NW [Pm3̄m], V_W–He complex by r2SCAN+rVV10 on rescaled r2SCAN geometries (remark: not checked against measurements) -> common logarithm of the vacancy content per matrix atom that puts half of the He in He–vacancy complexes at 100 °C -4.3, common logarithm of the vacancy content per matrix atom that puts half of the He in He–vacancy complexes at 400 °C -2.8, common logarithm of the vacancy content per matrix atom that puts half of the He in He–vacancy complexes at 800 °C -2.2
Pd₂Si [P6̄2m], V_Pd–He complex, most stable of the nonequivalent Pd vacancy sites by PBEsol on rescaled r2SCAN geometries (remark: not checked against measurements) -> common logarithm of the vacancy content per matrix atom that puts half of the He in He–vacancy complexes at 100 °C -24.1, common logarithm of the vacancy content per matrix atom that puts half of the He in He–vacancy complexes at 400 °C -13.6, common logarithm of the vacancy content per matrix atom that puts half of the He in He–vacancy complexes at 800 °C -8.8
CoSi [P213], He trapped at a vacancy of Co by PBEsol on rescaled r2SCAN geometries (remark: not checked against measurements) -> common logarithm of the vacancy content per matrix atom that puts half of the He in He–vacancy complexes at 100 °C -49.5, common logarithm of the vacancy content per matrix atom that puts half of the He in He–vacancy complexes at 400 °C -27.3, common logarithm of the vacancy content per matrix atom that puts half of the He in He–vacancy complexes at 800 °C -16.9
AlCo [Pm3̄m], V_Co–He complex by RPBE on rescaled r2SCAN geometries (remark: not checked against measurements; run without spin, though r2SCAN would give the crystal moments) -> common logarithm of the vacancy content per matrix atom that puts half of the He in He–vacancy complexes at 100 °C -48.2, common logarithm of the vacancy content per matrix atom that puts half of the He in He–vacancy complexes at 400 °C -26.6, common logarithm of the vacancy content per matrix atom that puts half of the He in He–vacancy complexes at 800 °C -16.6